r2SCAN run on Hf7O16Zr (P-1), at 600 K finished: force from third-order IFCs as % of that from second-order IFCs at classical thermal displacements = 17, four-phonon percentage of the total scattering rate of heat-carrying phonons = 6
r2SCAN+rVV10 run on Bi4In2S9 (P-3c1) finished: atomic volume = 25.5 Å³/atom